Computed values

At the PET-MAD-S 1.6 (machine-learned potential) level, InGa3P3Sb in P3m1 shows a lowest optical phonon at the zone centre (negative if imaginary) of 47.88 cm⁻¹, a mean lattice thermal conductivity at 300 K of 23.26 W/(m K), a lattice thermal conductivity across the c axis at 300 K of 26.09 W/(m K), a lattice thermal conductivity along the c axis at 300 K of 17.61 W/(m K) and a mean lattice thermal conductivity at 300 K with a single isotope of each element of 23.74 W/(m K). According to LDA, Al3Sc2Ge in R-3m, no. 166 has a density of states within about 0.2 eV of the Fermi level of 0.379 states/eV per atom. According to r2SCAN, BaSrZnSi in R3m has a calculated band gap of 0.00 eV. At the OFR2 level, SrO4 in C2/c, no. 15 (remark: doubtful: it includes the strain energy of another functional's geometry) shows a formation energy of -1.14 eV per atom. At the HSE06 level, AgGa2AsS2 in I-4m2 shows a volume of 22.3 Å³ per atom. At the optB88-vdW level, Li2GeSe2Te in Imm2, no. 44 shows a hole mass (harmonic mean over directions) of 0.463 m_e. According to DD-RSH-CAM, ordered Sr0.5Ba0.5O2 in C2/m, no. 12 has a calculated smallest direct gap of 6.108 eV. According to r2SCAN, Fe5Ge in P-3m1, no. 164 has a formation energy of -0.05 eV per atom. At the r2SCAN level, ZrTiSr2O6 in C2/m, no. 12 shows a volume of 12.9 Å³ per atom. According to r2SCAN, Pb6SSe3Te2 in Pmm2, no. 25 (remark: doubtful) has a mean electron effective mass of 0.17 electron masses. At the HSE12s level, hcp Ag (+6.75% [0001]/[11-20] shear strain) shows a lowest optical phonon at the zone centre (negative if imaginary) of 61.44 cm⁻¹. At the TM level, CuRuHfSi2 in I-4m2, no. 119 shows a volume of 14.3 Å³ per atom.